Simulation summary

Task: estimate the r2SCAN+rVV10 result for the band of the scissor of NH2 bonded to Hf (one mode per cell) at the reacting site after the step O-HfCl3* + NH3 → O-HfCl2(NH2)* + HCl (earlier: HfCl4 binds at O-H and loses Cl as HCl) on hydroxylated α-cristobalite SiO2(101) (single silanols, 4.9 OH/nm²) (slab model with a cell area of 1.6 nm²) (remark: not checked against measurements; the product may have lower forms).
Answer: IR intensity per cell from the dynamic dipole normal to the surface 7.3 km/mol